According to PBEsol ΔSCF on r2SCAN+rVV10 geometries, a surface O atom (bonded to 2 Si, and to La of the adsorbate; 1.7 Å below the adsorbate-free surface's top heavy atom) beside the adsorbed product of the step La-O-H* + Hf(NMe2)4 → La-O-Hf(NMe2)3* + HNMe2 (earlier: LaCp3 binds at O-H and loses Cp as CpH, then H2O replaces the grafted group's Cp with OH, releasing CpH (twice)) on low-cristobalite SiO$_2$ (101) facet terminated by single silanols at 4.9/nm² (surface concentration Γ = 0.61 nm⁻²) (remark: its lab check passed, but had no case like this; the product may have lower forms) has an O 1s BE (vs. E$_{vac}$ of the adsorbate-free surface, one-point calibration to experiment) of 538.11 eV and an O 1s CLS relative to the substrate component of 0.17 eV.